DFT results

## zinc-blende ZnS (No. 216)
r2SCAN results
heat of formation: -0.98 eV per atom
experimental value: formation enthalpy -203 kJ/mol (β)